| Formula | Case | Theory | Remark | Result |
|---|---|---|---|---|
| bare Cu(111) | C atom (in C5O5W; bonded to O and W, and to Cu of the surface; one of 2 alike) of reacted W(CO)6 (split into C5O5W (on Cu) and CO (on Cu)), coverage 1.14 per nm² | r2SCAN+rVV10 | other products may be lower | d(C–O) 1.16 Å; d(C–W) 2.04 Å; r(C_ads–Cu_surf) 2.45 Å; vertical offset Δz from the highest non-H atom of the pre-adsorption surface 2.4 Å |
| Ir(111) with a quarter monolayer of O adsorbed at fcc hollows in a (2×2) pattern | C atom (in C10H10Co2O4; bonded to O and 2 Co, and to Ir of the surface) of reacted dicobalt hexacarbonyl tert-butylacetylene (split into C10H10Co2O4 (on Ir), CO (on Ir and O) and CO2 (with O from the slab, with no bond to the surface)), coverage 0.98 per nm² | r2SCAN+rVV10 | other products may be lower | d(C–O) 1.18 Å; C-Co bond length (min) 1.94 Å; longest C–Co bond length 2.00 Å; r(C_ads–Ir_surf) 2.11 Å; vertical offset Δz from the highest non-H atom of the pre-adsorption surface 1.0 Å |